YSc₃GaN₅ in R3m, #160, on the lattice of YSc3InN5 by PBEsol => calculated energy band gap 0.37 eV
Mg₄Zn₃O₇ in Cm, #8 by HSE06@PBE => calculated energy band gap 4.40 eV
ZrGeO₄ in P2₁, #4 by r2SCAN (remark: doubtful) => hole eff. mass (directional harmonic avg.) 2.570 m₀
La₂O₃ in P-4m2, #115 by PBEsol => elastic tensor component C33 162.9 GPa, elastic tensor component C44 24.37 GPa, polycrystalline Poisson's ratio ν (Hill average) 0.324, polycrystalline P-wave velocity 5.004 km/s, speed of sound (shear waves, polycrystal) 2.554 km/s, elastic-constant Debye temperature TD 324.3 K [lab value: La2O3 (P-3m1): Debye temperature 433 K]
SnReS3Se in P3m1 by PBE+D3(BJ) => N(E) within ~0.4 eV of EF 0.422 states/eV per atom
rutile GeO2 in P42/mnm by PBE => relative energy vs. the Pbcn polymorph -37.14 meV per atom
Bi₄Se₃ in R-3m, #166 by SCAN (remark: doubtful: it includes the strain energy of another functional's geometry) => formation enthalpy -0.20 eV/atom
ordered CoPdSi₀.₅Ge₀.₅ in P3m1, #156, -1.5% uniaxial strain along [0001] by PBEsol => unit-cell parameter a 4.026 angstrom, unit-cell edge length c 5.416 angstrom, mass density 9.422 g/cc, average nearest-neighbor distance ⟨dNN⟩ 2.391 angstrom, shortest Si nearest-neighbour distance 2.326 angstrom, longest Si–neighbour distance in the first coordination sphere 2.326 angstrom
L10 CuNi, +3% uniaxial strain along [100] by PBE (remark: doubtful) => N(E) within ~0.2 eV of EF 1.271 states/eV per atom
Mo₃ReS₈ in P-6m2, #187, +2.4% biaxial strain in the (0001) plane, other dimensions held by optB88-vdW => calculated energy band gap 0.00 eV
PdTe2 in P-3m1, +1% biaxial strain in the (0001) plane by PBE => unit-cell parameter a 4.130 angstrom, unit-cell edge length c 5.146 angstrom, mass density 7.900 g/cc, average nearest-neighbor distance ⟨dNN⟩ 2.739 angstrom, shortest Pd nearest-neighbour distance 2.739 angstrom, longest Pd–neighbour distance in the first coordination sphere 2.739 angstrom [lab value: unstrained PdTe2 (Cd(OH)2 (C6) type, P-3m1): density 8.33 g/cm³ (single crystal, pycnometry); unstrained PdTe2 (Cd(OH)2 type, P-3m1): a = 4.037, c = 5.126 Å (293 K, X-ray powder diffraction)]
CuAu-ordered InGaP2 in P-4m2, -1.5% biaxial strain in the (001) plane by PBE => strain perpendicular to the (001) plane 1.411 %